Calculations on an O atom (bonded to 1 Ga and 2 Zn; to 1 Ga and 3 Zn without the defect; 1.77 Å from the defect) at interstitial H (charge -1; as a hydroxyl; nearest metals Zn at 2.3 Å, Zn at 2.4 Å, Ga at 3.0 Å, In at 3.0 Å and Zn at 3.0 Å) in low-density amorphous structure of InGaZnO4 at 5.53 grams per cubic centimetre with LAK on r²SCAN geometries (remark: such values missed their lab check; a learned potential made the glass; metals trap two of the electrons, and in HSE06 such forms are almost never as stable as charge +1; includes a lasting rearrangement of the glass; the sign means little, as η is near 1) yield a ¹⁷O quadrupole coupling constant (C_Q) of -3.80 MHz.